compound, symmetry, method, unscreened plasma frequency [eV], "vF,rms [×10⁵ m/s]", resistivity–mean free path product (ρλ) [×10⁻¹⁶ Ω m²], lowest plasma frequency ωp [eV], Drude plasma energy (maximum over directions) [eV], product of resistivity and electron mean free path along the most favourable axis [×10⁻¹⁶ Ω m²]
Pt4Cu3, R3, r²SCAN, 2.90, 2.29, 15.1, 2.61, 3.41, 12.0